At the PET-OMAD-S (machine-learned potential) level, Au3 Bi1 Cu3 Sn5 [P3m1] shows a bulk modulus B_0 of 83 GPa.

At the r²SCAN level, GaAl3O6 [R3] shows a bulk modulus B_0 of 251 GPa.

According to GGA-PBE, LiNbO3-type MgSiO3 has a bulk modulus B_0 of 214 GPa. As measured, MgSiO3 (perovskite (GdFeO3 type), Pnma) has a bulk modulus of 246.4 GPa (Hill average).

According to PET-OMat-S (machine-learned potential), Ge1 O5 W1 [Amm2] has a bulk modulus B_0 of 166 GPa.